Computed values

Calculations on orthorhombic Cs2MnSe2 (Ibam) with r²SCAN yield a total magnetic moment per atom of 0.00 Bohr magnetons per atom.
With r²SCAN+rVV10, we obtain for monoclinic NaOH·3H2O (Cm) a total magnetic moment per atom of 0.00 Bohr magnetons per atom.
With r²SCAN, we obtain for tetragonal LuNi4As2 (P42/mnm) a total magnetic moment per atom of 0.00 Bohr magnetons per atom.
With r²SCAN, we obtain for orthorhombic MnFe2NiB2 (Fmm2) a total magnetic moment per atom of 1.31 Bohr magnetons per atom.